Computed values

TiO2 (titanium oxide) (P21/c, #14), with the lattice vectors of HfO2 | DFT-PBEsol | electron band mass 1.21 m_0 [measured: unstrained TiO2 (anatase, I41/amd): electron mass = 1 m_e (approximate)]
ordered Sn0.5Ge0.5O2 (P21/c, #14) | DFT (LDA) | electron band mass 0.15 m_0